[the Bethe-Salpeter equation for an X-ray absorption spectrum (on r²SCAN's bands)] Ba3Si4C2 (I4/mcm, tetragonal), element: C: BSE-calculated cross-section σ at the first peak of the carbon K-edge NEXAFS spectrum = 3.90 Mb
[the Bethe-Salpeter equation for an X-ray absorption spectrum (on r²SCAN's bands)] CF4 (tetrafluoromethane) (I-43m, cubic): BSE-calculated cross-section σ at the first peak of the carbon K-edge NEXAFS spectrum = 35.8 Mb
[the Bethe-Salpeter equation for an X-ray absorption spectrum (on r²SCAN's bands)] SiCO4 (I-4, tetragonal): BSE-calculated cross-section σ at the first peak of the carbon K-edge NEXAFS spectrum = 26.5 Mb
[the Bethe-Salpeter equation for an X-ray absorption spectrum (on r²SCAN's bands)] Si5O9(C2O4) (C2, monoclinic), element: C: BSE-calculated cross-section σ at the first peak of the carbon K-edge NEXAFS spectrum = 7.20 Mb